First-principles data

| compound | case | functional | remark | length of the new Zr-O bond in the product [Å] | length of the new H-O bond in the product [Å] |
|---|---|---|---|---|---|
| amorphous Ta2O5 with 4.7 OH per nm² | reaction O-Zr(NEtMe)3* + H2O → O-Zr(NEtMe)2(OH)* + HNEtMe (co-reactant's ligand exchange; following O-H* + Zr(NEtMe)4 → O-Zr(NEtMe)3* + HNEtMe; the grafted Zr is bonded to one O and one OH of the surface), 1.27 nm² cell | r2SCAN+rVV10 | one patch of a glass that a learned potential made; other bonds change too | 2.03 | 1.00 |